VSn (P6/mmm) by HISS → density of states within about 0.2 eV of the Fermi level 0.418 states/eV per atom